When the (010) surface of Zr2Ti3N5 (space group Immm) (6.6 Å film) is calculated with r2SCAN+SOC (remark: doubtful), the density of states within about 0.2 eV of the Fermi level is 0.457 states/eV per atom.
When TaMo$_{2}$B$_{2}$ (space group P4/mbm, No. 127) is calculated with GGA-PBEsol, the density of states within about 0.2 eV of the Fermi level is 0.476 states/eV per atom.
When the Co$_{3}$CuAl$_{2}$(110) surface (space group P4mm, No. 99) (5.9-Å-thick slab) is calculated with HISS, the density of states within about 0.2 eV of the Fermi level is 0.193 states/eV per atom, the spin polarisation near the Fermi level is 39.17 % and the largest spin moment on one atom is 1.828 μB.
When the FeCoNi(110) surface (space group P4/mmm, No. 123) (3.5-Å-thick slab) is calculated with GGA-PBEsol, the density of states within about 0.2 eV of the Fermi level is 1.225 states/eV per atom, the spin polarisation near the Fermi level is -69.19 % and the largest spin moment on one atom is 2.841 μB.
When LaAuCuGa$_{2}$ (space group P4/nmm, No. 129) is calculated with SOGGA, the density of states within about 0.2 eV of the Fermi level is 0.593 states/eV per atom.
When the Pd$_{5}$Ag$_{4}$(100) surface (space group I4/mmm, No. 139) (4.2-Å-thick slab) is calculated with GGA-PBEsol, the density of states within about 0.2 eV of the Fermi level is 1.265 states/eV per atom.
When the (11-20) surface of Ti4GeC2Bi (space group P-6m2) (4.7 Å film) is calculated with vdW-DF2, the density of states within about 0.2 eV of the Fermi level is 0.612 states/eV per atom.
We ran r2SCAN+rVV10 on the MoNiSi(100) surface (space group Pnma, No. 62) (8.9-Å-thick slab) and found that its density of states within about 0.2 eV of the Fermi level is 0.548 states/eV per atom.
When TiTa (space group Cmmm, No. 65) is calculated with optPBE-vdW, the density of states within about 0.2 eV of the Fermi level is 1.746 states/eV per atom.
When a (001)-oriented slab of Ca$_{3}$Mg$_{2}$In$_{2}$ (around 10 Å in thickness, indices relative to the ordered structure's axes, outermost Ca exchanged for Ba) is calculated with vdW-DF2, the density of states within about 0.2 eV of the Fermi level is 0.757 states/eV per atom.
When a (100) film of Ni5Ge (about 11 Å thick, with Pd for the outermost Ni) is calculated with HISS, the density of states within about 0.2 eV of the Fermi level is 0.228 states/eV per atom, the spin polarisation near the Fermi level is 9.77 % and the largest spin moment on one atom is 0.898 μB.
We ran HSE06 on the TaPd$_{5}$Al$_{4}$(101) surface (space group P4/mmm, No. 123) (11.6-Å-thick slab) and found that its density of states within about 0.2 eV of the Fermi level is 0.412 states/eV per atom.
We ran r²SCAN on the Sc$_{3}$Co$_{2}$Pd(110) surface (space group P4/mmm, No. 123) (8.9-Å-thick slab) and found that its density of states within about 0.2 eV of the Fermi level is 0.557 states/eV per atom, its spin polarisation near the Fermi level is 4.63 % and its largest spin moment on one atom is 1.438 μB.
We ran r²SCAN on ZrNbW2N4 (space group P-6m2) and found that its density of states within about 0.2 eV of the Fermi level is 0.192 states/eV per atom.
When the (001) surface of Sc2TaNbGe2 (space group P-4m2) (14.7 Å film) is calculated with HSE06, the density of states within about 0.2 eV of the Fermi level is 0.721 states/eV per atom.
We ran r2SCAN+rVV10 on the Mn$_{3}$Co$_{4}$Ga(100) surface (space group I4/mmm, No. 139) (4.0-Å-thick slab) and found that its density of states within about 0.2 eV of the Fermi level is 0.735 states/eV per atom, its spin polarisation near the Fermi level is -43.56 % and its largest spin moment on one atom is 4.122 μB.